Simulation summary

- a free-standing (101) film of 8 cation layers cut from polar orthorhombic (Pca21) ZrO2, polar axis c, with 1 HCl taken up on each face per 37 Å² cell, faces named by its polarization as cut: r2SCAN+rVV10 (remark: not checked against measurements; the film left that phase as it relaxed, and what it became depends on the search) mean cation Bader charge in cation layer 1 (counted from the polarization's positive face) 2.62 e, mean cation Bader charge in cation layer 2 (counted from the polarization's positive face) 2.68 e, mean cation Bader charge in cation layer 3 (counted from the polarization's positive face) 2.68 e, mean cation Bader charge in cation layer 4 (counted from the polarization's positive face) 2.68 e, mean cation Bader charge in cation layer 5 (counted from the polarization's positive face) 2.68 e, mean cation Bader charge in cation layer 6 (counted from the polarization's positive face) 2.68 e